Computed values

galena (PbS) in Fm-3m, Pd on Pb's site
functional: r2SCAN+rVV10 with HSE06 band edges
remark: this method missed its lab check
max. stable charge state q: 0.00 e
lower end of the stable charge-state range: -2 e

tetragonal perovskite BaTiO3, lead on the titanium site (Pb(Ti))
functional: r2SCAN with HSE06 band edges
remark: the perfect host is probably unstable at 0 K
max. stable charge state q: 0.00 e
lower end of the stable charge-state range: -2 e

ordered Hf0.5Zr0.5O2 in No. 65, selenium on the oxygen site (Se(O)), occupying the 4j lattice site, whose first shell has 2 hafnium and 1 zirconium atoms at 2.10 Å on average
functional: HSE06
remark: a further charge may be stable
max. stable charge state q: 6 e
lower end of the stable charge-state range: 0.00 e

ordered In0.5Al0.5P in No. 115, interstitial nickel atom (Ni(i))
functional: HSE06
remark: a lower state may be missing; a further charge may be stable; this method missed its lab check
max. stable charge state q: 1 e
lower end of the stable charge-state range: 0.00 e

ordered In0.75Al0.25As in No. 215, rhodium on the indium site (Rh(In)), alloy with an ordered atomic arrangement
functional: r2SCAN+rVV10 with HSE06 band edges
remark: a charge may not be stable
max. stable charge state q: 2 e
lower end of the stable charge-state range: -1 e

1T-HfS2 in P-3m1, Re on Hf's site
functional: DD-RSH-CAM
max. stable charge state q: 0.00 e
lower end of the stable charge-state range: -1 e

ordered AlSb0.75As0.25 in No. 215, interstitial platinum atom (Pt(i)), alloy with an ordered atomic arrangement
functional: r2SCAN+rVV10 with HSE06 band edges
remark: a lower state may be missing
max. stable charge state q: 1 e
lower end of the stable charge-state range: 0.00 e

corundum-type Ga2O3, interstitial silver atom (Ag(i))
functional: HSE06
remark: a lower state may be missing; the carriers may be the host's own; a charge may not be stable; the guest may have taken a host atom's site; this method missed its lab check
max. stable charge state q: 4 e

ordered Ga0.75Al0.25P in No. 215, oxygen on the phosphorus site (O(P)), alloy with an ordered atomic arrangement
functional: HSE06
remark: this method missed its lab check
max. stable charge state q: 1 e
lower end of the stable charge-state range: -1 e

ordered Ga0.125Al0.875N in No. 8, manganese on the aluminum site (Mn(Al)), ordered alloy, Wyckoff position 4b, coordinated by 4 N at an average distance of 1.89 Å
functional: r2SCAN with HSE06 band edges
remark: this method missed its lab check
max. stable charge state q: 2 e
lower end of the stable charge-state range: -1 e

ordered Sc0.125Al0.875N in No. 8, palladium on the aluminum site (Pd(Al)), ordered compound, not a random alloy, Wyckoff site 2a, 4 × N at d_avg = 1.91 Å
functional: r2SCAN with HSE06 band edges
max. stable charge state q: 2 e
lower end of the stable charge-state range: -3 e

ordered Mg0.5Zn0.5Se in No. 115, interstitial oxygen atom (O(i)), alloy with an ordered atomic arrangement
functional: HSE06
remark: a lower state may be missing; this method missed its lab check
max. stable charge state q: 1 e
lower end of the stable charge-state range: -2 e